## an O vacancy in amorphous Ga-Zn oxide (Ga:Zn = 2:1), mean over sites
HSE06 (relaxed in HSE06) results
remark: a learned potential made the glass; probably too shallow; leaves out levels buried in the valence band, so may be too shallow
filled KS defect level vs. CBM, q = 0: -2.36 eV

## glassy InGaZnO$_{4}$, O atom (bonded to 2 In and 2 Zn; 3.44 Å from the defect) at an O vacancy (charge 0; the missing O was bonded to 2 Ga and 1 Zn; nearest metals Ga at 2.3 Å, Zn at 2.7 Å, Ga at 3.1 Å, Ga at 3.2 Å and Zn at 3.5 Å)
DFT-r2SCAN results
remark: not checked against measurements; a learned potential made the glass; includes a lasting rearrangement of the glass; with the core hole its sign may differ
initial-state O 1s core-level binding energy shift relative to the O average in the defect-free film: -0.46 eV
change in the atom's initial-state O 1s binding energy on introducing the defect: 0.05 eV

## gaseous dichlorodimethylsilane (SiMe2Cl2), Si atom (bonded to 2 C and 2 Cl), isolated gas-phase molecule
r²SCAN on r²SCAN+rVV10 geometries results
ground-state partial charge on Si from Bader analysis: 2.83 e
QTAIM charge of Si in the presence of the core hole, including the hole's charge: 2.00 e

## a-InGaZnO (In:Ga:Zn = 10:1:1), In atom (with a share of the trapped electrons; neighbours O at 2.16, 2.18 and 2.22 Å; nearest metal In at 2.90 Å; 2.62 Å from the defect) at interstitial H (charge -1; as a hydroxyl; nearest metals In at 2.4 Å, In at 2.5 Å, In at 2.5 Å, In at 2.6 Å and In at 3.1 Å)
LAK ΔSCF on r²SCAN geometries results
remark: not checked against measurements; a learned potential made the glass; it may ionize in a larger cell; metals trap two of the electrons, and in HSE06 such forms are almost never as stable as charge +1; includes a lasting rearrangement of the glass; without the cell's charged background, about 0.2 eV higher per unit of positive charge
In 3d chemical shift in binding energy, referenced to the average of all In sites in the defect-free film: -0.49 eV

## the gas-phase ion-pair formation e⁻ + IrF3(NH2) → IrF2(NH2)⁺ + F⁻ + e⁻
r²SCAN-D4//ωB97X-D3(BJ) results
remark: not checked against measurements
0 K thermochemical threshold energy: 9.44 eV

## Cu(P(CH3)3)(acac) adsorbed on Al-terminated θ-CuAl2(001), acac: acetylacetonate
optB88-vdW//rev-vdW-DF2 results
remark: the same calculation in rev-vdW-DF2 missed its lab check on binding energies; a bond is so stretched that an adsorbate may be little more than its pieces
G$_{ads}$ (harmonic), 10 Pa, 200 °C: -2.38 eV
G$_{ads}$ (harmonic), 10 Pa, 300 °C: -2.05 eV
G$_{ads}$ (harmonic), 10 Pa, 400 °C: -1.72 eV

## rutile titanium(IV) oxide, palladium on the titanium site (PdTi), chemical potentials referenced to the elemental phases
DFT-HSE06 results
remark: a hybrid suits this metal reservoir poorly; not checked against measurements
formation energy with the Fermi level at midgap: 8.91 eV
lowest-formation-energy charge state at midgap: 0.00 e
defect formation energy of the 0 charge state for E$_{F}$ at the valence band edge: 8.91 eV
defect formation energy of the -1 charge state for E$_{F}$ at the valence band edge: 10.82 eV
defect formation energy of the -2 charge state for E$_{F}$ at the valence band edge: 12.94 eV

## reaction SiH2Cl2* → SiHCl2* + H* on Si-terminated CoSi2(111) precovered with 6.3 CH2CHCH2 per nm², surface cell area 1.12 nm²
harmonic transition-state theory on RPBE//rev-vdW-DF2 results
remark: the surface itself rearranges; the search may have missed a lower arrangement of the layer; the barrier may be too low, as DFT didn't follow the whole path; a lower path may have been missed
log10 of the reactive uptake coefficient at 300 °C, excluding site blocking by the layer: -29.1